formula  space group  system  theory  remark  result
Ge dangling bond back-bonded to three O atoms near the GeO2/Ge(001) interface  -  3.7 Å into the amorphous GeO2 from interface 2, total charge 0, reaction: Ge-H + NH3 → Ge-NH2 + H2  HISS  one path at one site in one model; the bonds that change differ from those named; the products have a lower arrangement; not checked against measurements  ΔE of the final state (reference: passivated site alone at q = 0 and free NH3) 0.58 eV
wurtzite aluminum nitride  -  Be_Al–V_N complex, charge +1, spin 1/2, about Cs symmetry, nucleus: Al with 4 N at 1.88 to 1.91 Å, 3.11 Å from the atom with the most spin  HSE06 hybrid DFT  -  ²⁷Al CQ -2.71 MHz; asymmetry of the EFG tensor 0.24; N↑ − N↓ in the atom's Voronoi cell 0.005 electrons; s-orbital spin population in the atom's PAW sphere 0.001 electrons; integrated p spin density inside the atomic PAW sphere -0.001 electrons
initially bare β-Si3N4(10-10), after replacing 2.3 N per nm² by 3 Br each  -  1.32 nm² cell  HSE06//r2SCAN+rVV10  a rebuilt layer, which a real surface needn't reach  vacuum potential energy step change from the unmodified surface, relative to the deep-slab potential -0.03 eV
individual Pd atom on an uncovered InP(110) substrate  -  allowing chemical reaction with the surface  DFT (PBEsol)  the same calculation in r2SCAN+rVV10 missed its lab check; an atom lies within the surface; it reacts with the surface, and a lower structure may well be missing  adsorption energy relative to the isolated gas-phase atom (positive = exothermic) 4.13 eV
tantalum mononitride (TaN)  P-6m2, No. 187  freestanding 1.3 nm thick membrane with (0001) surface orientation, made, thickness 9 atomic layers, two Ta-terminated surfaces, plus an ordered top-side N adlayer, areal density 6.7 at./nm², T = 300 K, I ∥ [11-20]  RPBE on rescaled r2SCAN geometries  not checked against measurements; a slightly lower magnetic state may exist  ballistic conductance per unit width for a Fermi level shift of -0.2 eV 8.75 G₀/nm; ballistic conductance per unit width for a Fermi level shift of -0.1 eV 8.56 G₀/nm; ballistic conductance per unit width for a Fermi level shift of +0.1 eV 6.80 G₀/nm; ballistic conductance per unit width for a Fermi level shift of +0.2 eV 6.29 G₀/nm
ordered Hf0.5Zr0.5O2  Pc, No. 7  La_Zr–W_Hf complex, polar orthorhombic phase, Hf and Zr in alternate (001) planes, charge -2, spin 3/2, about C1 symmetry, nucleus: La with 8 O at 2.21 to 2.83 Å, part of the defect, 3.65 Å from the atom with the most spin  DD-PBE0 on HSE06 geometries  -  N↑ − N↓ in the atom's Voronoi cell 0.012 electrons
the aqueous cleavage of the Ge-Ge bond of Ge(GeH3)(OH)F-GeH3 (a cluster model of germanium) by HF2⁻  -  3 further explicit waters, etchant at 1 mol/L, associative path  ωB97M-V/SMD//B3LYP-D4  this method missed its lab check  Gibbs free energy of the reactant complex relative to the separated reactants at 25 °C 16.8 kJ mol⁻¹; free energy of intermediate 1 (adduct) at 25 °C with respect to the separated reactants 19.8 kJ mol⁻¹; G_rel of intermediate 2 after bond scission and attachment of a new group to the center (25 °C, reference: separated reactants) 114.4 kJ mol⁻¹; Gibbs free energy change at 25 °C from the isolated reactants to the third transition state (transfer of hydrogen) 124.6 kJ mol⁻¹; relative Gibbs energy of the post-reaction complex (25 °C, separated reactants as zero) -10.2 kJ mol⁻¹
α-cristobalite SiO2(101) surface with 4.9 single silanol groups per nm²  -  band of the bend of OH bonded to Si (mixed with the Si-O stretch of OH bonded to Si; motion of the slab's own bonds; the lower in wavenumber of 2 such; one mode per cell) at the reacting site before the step O-SiMe3* + AlMe3 → O-AlMe2* + SiMe4 (earlier: SiMe3(NMe2) binds at O-H and loses NMe2 as HNMe2), cell area 1.6 nm²  rev-vdW-DF2  not checked against measurements  IIR per cell (E ⊥ surface) 0.5 km/mol
As-vacancy defect near the interface between Al2O3 and In0.5Ga0.5As(110)  -  distance into In0.5Ga0.5As from interface 1 of 3.1 Å, interface 1 being the upper (110) face of In0.5Ga0.5As against Al2O3, neighbours 2 Ga + 2 In  HISS  one site in one model; one charge is only metastable; includes a wider rearrangement of the stack; not converged with the cell's size; the same calculation in HSE06 missed its lab check  -1/-2 CTL relative to the In0.5Ga0.5As VBM 1.30 eV; -1/-3 CTL relative to the In0.5Ga0.5As VBM 1.24 eV; -2/-3 CTL relative to the In0.5Ga0.5As VBM 1.17 eV
unfunctionalized GaN(10-10)  -  ordered monolayer of the carboxylic acid C12H24O2 (R-COOH → RCOO* + H*, R = undecyl, H* on a surface anion), 3.04 × 10¹⁴ molecules/cm², 1 per cell  rev-vdW-DF2  this kind of calculation missed its lab check; such changes were mostly too negative  vacuum level shift ΔE_vac on coating, excluding band bending -1.16 eV
CH2C(O)CHC(O)O(ads) → CH2C(O)CHCO(ads) + O(ads) on the Rh(100) surface  -  -  harmonic transition-state theory on rev-vdW-DF2  this method missed its lab check on barriers  log10 of the forward rate coefficient in s⁻¹ at 200 °C 0.9; log10 of the forward rate coefficient in s⁻¹ at 300 °C 3.1; log10 of the forward rate coefficient in s⁻¹ at 400 °C 4.6; base-10 logarithm of the per-site reverse rate constant in s⁻¹ at 300 °C and unit coverages 1.0
lithium and phosphorus co-doped zinc blende GaN, 8.33 at.% Li and 8.33 at.% P on the cation sublattice  -  0 GPa, Ga40Li4P4N48 quasirandom supercell, single configuration  DFT (PBEsol)  not checked against measurements  a-axis lattice constant 4.462 Å